| crystal | space group | case | method | remark | electron affinity χ [eV] |
|---|---|---|---|---|---|
| SnGe2SeTe2 | P3m1 | (11-20) surface, 8.3 Å thick film | DFT-PBE | - | 4.00 |
| SnBiSbTe4 | R3m | ultrathin sheet, 1-layer slab | r²SCAN+rVV10 | doubtful | 4.28 |